First-principles data

Task: estimate the N12 result for a neutral vacancy on the Ru sublattice (V_{Ru}) in Rb3NaRu2O8 in P-3m1 (42-site supercell, all Δμ = 0 relative to the elemental phases) (remark: doubtful: it includes the strain energy of another functional's geometry).
Answer: formation enthalpy 8.85 eV

Q: What does HSE06 give for the (001) surface plane of Ba2AuO4 in I4/mmm (12.9 Å thick)?
A: The calculated Eg is 0.00 eV.

Q: What does r2SCAN-L give for a Hg atom occupying an In lattice site (Hg_{In}) in InFeF3 in Pm-3m (1 of 8 replaced) (remark: doubtful: the cells may be in different spin or electronic states, so their differences needn't come from the stated change)?
A: The N(E) within ~0.4 eV of EF is 0.505 states/eV per atom.

Task: estimate the PBEsol result for a neutral Ti antisite on the Au site (Ti_{Au}) in TiAu2Sn in P4/mmm (32-atom simulation cell).
Answer: N(E) within ~0.4 eV of EF 0.729 states/eV per atom

Q: What does r²SCAN give for a neutral Au antisite on the Pt site (Au_{Pt}) in PtAu in P4/nmm (36-atom simulation cell)?
A: The average outward movement of the atoms coordinating the defect site is 0.017 Å and the largest host-atom relaxation distance is 0.020 Å.

Q: What does r2SCAN-L give for LiCdI3 in C2/m?
A: The average electron effective mass is 0.41 m_e.

Q: What does AM05+U+SOC give for Sr2Ir3Rh in R-3m?
A: The N(E) within ~0.4 eV of EF is 0.975 states/eV per atom.

Task: estimate the PBEsol+DMFT result for Nb substituting for Zr (site 2 of 2) in Hf2Zr3CrN6 in P-3m1 (1 in 9).
Answer: long-time d-shell moment in the paramagnet (maximum over sites) 1.996 μ_B and max. d-shell μ_inst 2.480 μ_B

Q: What does HSE03 give for a neutral K interstitial in Cs2KInBr4 in P2/m (32-atom cell) (remark: doubtful: a hybrid seldom loses a moment, so this one has probably kept a false state from its start)?
A: The calculated maximum gap around the Fermi energy is 2.710 eV, the calculated energy of the lowest unoccupied state relative to the highest occupied state is 0.000 eV, the net spin magnetization integrated over the cell is 0.000 μ_B and the maximum local spin moment is 0.000 μ_B.

Task: estimate the r²SCAN result for PdNi2Sn4 in R-3m.
Answer: lattice constant a 4.153 Å, length of lattice vector c 26.81 Å, ρ 8.692 g/cm³, average nearest-neighbor distance 2.619 Å and closest atom–atom distance 2.566 Å

Q: What does mBEEF give for a neutral H interstitial (H_{i}) in Ca2PbI6 in P-31m (27-atom simulation cell)?
A: The net spin magnetization integrated over the cell is 1 μ_B and the maximum local spin moment is 0.240 μ_B.

Q: What does LDA give for the (100) surface of Hf2Co2Zn in Immm (8.0 Å film)?
A: The work function Φ is 4.55 eV.

Q: What does PET-MAD-S 1.6 (machine-learned potential) give for Sc2SbTe in R-3m?
A: The bulk modulus K is 61 GPa.

Task: estimate the PBEsol result for Ga substituting for Zn in Ba4Mg3Zn in P4/mmm (1 in 4).
Answer: substitution energy -0.49 eV

Q: What does HSEsol give for the (001) surface plane of Gd2ZrO5 in Cmcm (5.4 Å thick)?
A: The net spin moment is 1.75 μ_B/atom.

Q: What does PET-OMat-S (machine-learned potential) give for MgCdZn2Te4 in R3m?
A: The mean atomic volume is 32.5 Å³ per atom.

Task: estimate the HSE06 result for the (110) surface plane of full-Heusler TiRu2Si (6.3 Å thick).
Answer: work function Φ 4.37 eV

Task: estimate the r²SCAN result for the (001) surface plane of Y4ScAs5 in I4/m (8.5 Å thick).
Answer: surface formation energy 0.73 J/m^2

Q: What does PET-OMat-S (machine-learned potential) give for Ir3Co2 in R-3m?
A: The polycrystalline shear modulus in the Voigt-Reuss-Hill approximation is 159.1 GPa, the E_VRH is 392.2 GPa, the c11 is 502.7 GPa, the c12 is 134.2 GPa, the c13 is 115.3 GPa and the c33 is 467.7 GPa.

Task: estimate the LDA result for a neutral Mg antisite on the Hf site (Mg_{Hf}) (site 1 of 2) in MgHf4S8 in C2/m (26-atom simulation cell).
Answer: N(E) within ~0.4 eV of EF 0.280 states/eV per atom

Q: What does LDA give for the (11-20) surface plane of Ga3Al2P2Sb3 in R3m (6.2 Å thick) (remark: doubtful: it includes the strain energy of another functional's geometry)?
A: The surface formation energy is 0.73 J/m^2.

Task: estimate the mBEEF result for Mn2Rh3Ge in P-3m1.
Answer: N(E) within ~0.4 eV of EF 0.342 states/eV per atom, spin polarization near the Fermi level 62.00 % and maximum local spin moment 3.909 μ_B

Task: estimate the AM05 result for a neutral vacancy on the Se sublattice (V_{Se}) (site 1 of 3) in Sc5TeSe5 in P-1 (33-site supercell, all Δμ = 0 relative to the elemental phases) (remark: doubtful: it includes the strain energy of another functional's geometry).
Answer: formation enthalpy 4.27 eV

Q: What does GAM give for Ba3Mo2O9 in R-3c (remark: doubtful: it includes the strain energy of another functional's geometry)?
A: The formation energy per atom is -2.18 eV atom⁻¹.

Q: What does HSE06 give for the (100) surface plane of ScRhSi3 in Cmmm (5.9 Å thick)?
A: The N(E) within ~0.2 eV of EF is 0.437 states/eV per atom.

Q: What does r²SCAN give for the (001) surface of CaMnF6 in Fm-3m (12.1 Å film)?
A: The net spin moment is 0.38 μ_B/atom.

Task: estimate the r²SCAN result for the (110) surface of MnRhCoGa in F-43m (6.2 Å film).
Answer: net spin moment 1.44 μ_B/atom

Q: What does MACE-MPA-0 (machine-learned potential) give for Ti2AgCu3 in P3m1?
A: The bulk modulus K is 111 GPa.

Q: What does rev-vdW-DF2 give for a thin (001)-oriented layer of Co3PtNi2 (~10 Å thick, outermost Co replaced by Ru) (remark: doubtful)?
A: The N(E) within ~0.2 eV of EF is 1.550 states/eV per atom.

Task: estimate the OFR2 result for a neutral vacancy on the Mo sublattice (V_{Mo}) (13-fold site) in Hf5Mo5Ge6 in P321 (32-site supercell, all Δμ = 0 relative to the elemental phases) (remark: doubtful: it includes the strain energy of another functional's geometry).
Answer: formation enthalpy 1.07 eV

Task: estimate the HSE06 result for the (010) surface plane of Rb2Se5 in C2/m (17.0 Å thick).
Answer: IP 4.66 eV

Q: What does LDA give for Co4Pd3 in P3m1?
A: The N(E) within ~0.4 eV of EF is 1.132 states/eV per atom, the spin polarization near the Fermi level is -62.97 % and the maximum local spin moment is 1.924 μ_B.